First-principles data

1. trigonal Hf3ZrS8 (hafnium zirconium sulfide) in P-3m1, neutral interstitial H (H_i), 36-atom cell, chemical potentials of the pure elements: SevenNet-0+D3(BJ) (machine-learned potential) formation energy E_f 0.35 eV